{"formula": "amorphous phase of GeSe", "case": "reaction Ge-Ge + H2 → Ge-H + H-Ge of one molecule with one Ge-Ge bond, at one 2.72 Å bond picked as typical, with the attacked Ge bonded to 2 Se and 1 Ge, and the leaving Ge to 2 Se and 2 Ge at angles of 114°, 115° and 127° to the bond", "xc": "PBE0-D3(BJ) on r²SCAN+rVV10 geometries", "remark": "the same calculation in r2SCAN+rVV10 missed its lab check on reaction energies; a learned potential made the glass", "reaction energy (from the free gas and the empty glass, negative if favourable) [eV]": 0.54}
{"formula": "the reaction HMe-amd* → Me-amd* + H* on Al/Cu-terminated θ-CuAl2(101)", "case": "HMe-amd: N,N'-dimethylacetamidine, Me-amd: N,N'-dimethylacetamidinate", "xc": "r²SCAN+rVV10//rev-vdW-DF2", "remark": "not checked against measurements", "reaction energy (each species adsorbed separately) [eV]": -0.42}
{"formula": "reaction SiH3Cl* → SiH3* + Cl* on Si-terminated IrSi(011) (axes b < a < c) precovered with 2.5 CH2CHCH2 per nm²", "case": "1.57 nm² cell", "xc": "RPBE//rev-vdW-DF2", "remark": "not checked against measurements", "reaction energy (each species adsorbed separately) [eV]": -1.01}
{"formula": "CH2CHCH + O → CHCHCH + OH reaction with all species adsorbed on Ir(100)", "xc": "r²SCAN+rVV10//rev-vdW-DF2", "remark": "not checked against measurements", "reaction energy (each species adsorbed separately) [eV]": -0.64}